DFT results

crystal	space group	case	method	remark	result
MgRuFeP2	I-4m2	-	r2SCAN meta-GGA	-	lattice parameter a 3.913 Å; lattice parameter c 9.018 Å
CaAsP2	P-1	neutral Ca vacancy defect, 32-atom cell, μi = μi(pure element)	DFT (PBEsol)	-	formation energy 3.60 eV
Cu3AsS4	P-43m	Cd substitutional on Cu, 1 of 12 replaced	r2SCAN meta-GGA	-	lattice parameter a 5.311 Å; average distance from the dopant site to its 4 nearest neighbors 2.514 Å; change in average atomic volume 3.146 %
ZrHf2Mg3N6	C2/m	-	r2SCAN meta-GGA	-	volume per atom 11.2 Å³/atom
Al3Ga2As5	Cm	-	HSE06 hybrid DFT	-	heat of formation -0.56 eV per atom
OsRuP4	P2/m	(110) surface, 10.1 Å film	HSEsol+SOC	-	E_vac − EF 5.02 eV
InNi2Pu2	P4/mbm	(100) face, film 10.6 angstroms in thickness	r2SCAN meta-GGA	not the ground state; doubtful: it includes the strain energy of another functional's geometry	surface energy per unit area 0.71 J/m^2
MnK2H6	Fm-3m	-	vdW-DF-cx+SOC	doubtful	electron band mass 3.28 m₀
Fe2CoPt3Ni2	Pmmm	Al substituting for Fe, 1 in 8	DFT (PBEsol)	-	DOS near EF (about ±0.4 eV) 0.783 states/eV per atom; DOS spin polarization near EF -33.67 %; net magnetic moment of the simulation cell (spin only) 36.95 Bohr magnetons; maximum spin magnetic moment on a single atom 3.011 Bohr magnetons
Cd2OSe	Pnma	(100) surface, 15.0 Å film	r2SCAN meta-GGA	-	ionization energy 5.03 eV
K2NiF4-type RuSr2O4	-	Y substitutional on Ru, 1 of 5 replaced	SevenNet-l3i5 (machine-learned potential)	-	substitution energy -5.63 eV
Mo6Ta	I4/mmm	(100) face, film 4.7 angstroms in thickness	r2SCAN meta-GGA	-	E_vac − EF 3.74 eV
RuLaGe3	I4mm	As substitutional on Ge (5-fold site), 1 of 15 replaced	HSE06 hybrid DFT	-	DOS near EF (about ±0.4 eV) 0.304 states/eV per atom
Zn8Mg3Ca	Cm	neutral Zn vacancy defect (site 3 of 4), 36 atoms/cell	DFT-LDA	-	DOS near EF (about ±0.4 eV) 0.312 states/eV per atom
Ga2Al3N5	Imm2	-	r2SCAN meta-GGA	-	bulk modulus B 206 GPa
Ti2Pd2Sn	R-3m	(0001) surface, 14.2 Å film	DFT (PBEsol)	-	DOS near EF (about ±0.2 eV) 0.995 states/eV per atom; DOS spin polarization near EF 6.64 %; maximum spin magnetic moment on a single atom 0.279 Bohr magnetons